BeCdSnPbAs4 [I-4] by r²SCAN → energy of mixing from BeCdSn2As4 and BeCdPb2As4 in the I-42m structure 0.014 meV/atom
Y$_{5}$Ga$_{2}$Sn [Fmmm], neutral vacancy on the Y sublattice ($\mathrm{V_{Y}}$) (3-fold site), 32-site supercell by r2SCAN+SOC → density of states within about 0.4 eV of the Fermi level 0.786 states/eV per atom
AgCu$_{2}$AuSn$_{2}$ (010) surface [Cmcm], 18.9 Å thick film by r2SCAN+SOC → calculated band gap 0.00 eV
RuNi$_{3}$Al$_{4}$ (110) surface [P4/mmm], 8.3 Å thick film by r2SCAN+rVV10 → calculated band gap 0.00 eV
RbK2LaBr6 [R3, rhombohedral], yttrium substitutional on lanthanum (YLa), 1 in every 4 substituted by HSE06 → calculated widest gap near the Fermi level 5.822 eV, calculated gap between filled and empty levels 5.822 eV
ZrBr$_{2}$I$_{2}$ [C2/c] by LDA → calculated band gap 2.15 eV
MgZrIrIn [F$\bar{4}$3m] by r²SCAN → volume 17.9 Å³/atom
W$_{5}$Ir$_{4}$Ni (110) surface [P4/mmm], 3.9 Å thick film by PBEsol → work function 4.62 eV
ordered W$_{0.25}$Mo$_{0.75}$SeTe [Cm], two-dimensional structure, 1L nanosheet by rVV10 → calculated band gap 1.22 eV
Ti$_{2}$RhSi$_{2}$ (100) surface [P4/mbm], 9.1 Å thick film by PBEsol → surface energy 2.47 J/m2
Ca$_{2}$CdSb$_{2}$ (010) surface [Cmc2$_{1}$], 8.6 Å thick film by BEEF-vdW → electron affinity 2.98 eV
PtPd$_{8}$As$_{2}$ (110) surface [C2/m], 11.5 Å thick film by HSE06 → calculated band gap 0.00 eV